First-principles data

Pb<sub>3</sub>Se<sub>2</sub>Te (#164), +1.5% biaxial (0001) strain at constant perpendicular cell length by LDA (VWN) → computed E<sub>g</sub> (direct) 0.399 eV
Al<sub>3</sub>N<sub>2</sub>P (#156) by PET-OMat-S (machine-learned potential) → V/N 13.4 A^3/atom